crystal  space group  functional  remark  excess enthalpy over a mechanical mixture of Cc Al2SSe2 and Cc In2SSe2 [meV per atom]
AlInSSe2  Cc  WC  doubtful: it includes the strain energy of another functional's geometry  3.568